Simulation summary

A neutral Nb vacancy (next to 6 Se) in NbWS2Se2 [P3m1] (48-atom cell, from the pure elements) was studied in PET-OMAD-S (machine-learned potential) (remark: doubtful: it includes the strain energy of another functional's geometry), where its energy of formation equals 4.48 eV. Within SevenNet-0 (machine-learned potential), Sr₄CaBi₂O₂ [P4/mmm] is found to have an elastic constant C44 of 18.14 GPa, a max. Γ phonon freq. (computed cell) of 347.9 1/cm, an enthalpy of mixing ΔH_mix from the P4/mmm end members Sr₅Bi₂O₂ and Ca₅Bi₂O₂ of -12.83 meV/atom, a νH of 0.309, a polycrystalline longitudinal sound velocity of 3.373 km s⁻¹ and a speed of sound (shear waves, polycrystal) of 1.773 km s⁻¹. Within hybrid DFT (HSE06), a potassium-for-strontium substitution (K_Sr) in SrP₄ [P1̄] (1 out of 6) is found to have a ΔE_sub of 2.48 eV. Within DFT (r2SCAN), Hf2TiV2N5 [R3m] is found to have a mean density of states in a window of roughly ±0.4 eV centred on EF of 0.529 states/eV per atom. Within r2SCAN+SOC, a (100)-oriented surface of CdSbP [C2] (6.6 Å thick film) (remark: doubtful: it includes the strain energy of another functional's geometry) is found to have a γ_surf of 0.63 J m-2. A gallium-for-aluminum substitution (Ga_Al) (7-fold site) in SrZn₂Al₅ [Immm] (1 out of 20) was studied in optB88-vdW, where its mean density of states in a window of roughly ±0.4 eV centred on EF equals 0.270 states/eV per atom. Within DFT (PBEsol), a tantalum-for-zirconium substitution (Ta_Zr) (site 3 of 3) in Zr₅Ru₆Al [C2/m] (1 out of 10) is found to have a ΔE_sub of 0.32 eV. Within hybrid DFT (HSE06), a neutral hafnium vacancy defect (v_Hf) (site 1 of 3) in Hf₅ZrC₆ [P3̄m1] (36-atom simulation cell, with respect to the elemental phases) (remark: doubtful: it includes the strain energy of another functional's geometry) is found to have an energy of formation of 11.02 eV. A (100)-oriented surface of MgNiP [P4/nmm] (11.3 Å thick film) was studied in r2SCAN+rVV10, where its mean density of states in a window of roughly ±0.2 eV centred on EF equals 0.574 states/eV per atom. A (001)-oriented surface of TaRh₂ [Pnma] (12.3 Å thick film) was studied in hybrid DFT (HSE06), where its work function φ equals 4.28 eV. Within hybrid DFT (HSE06), a (100)-oriented surface of AgCuIn₂S₄ [I4̄2m] (5.6 Å thick film) is found to have an EA of 4.19 eV. A (001)-oriented surface of BiAlO₃ [Pcca] (14.7 Å thick film) was studied in hybrid DFT (HSE06), where its γ_surf equals 1.64 J m-2.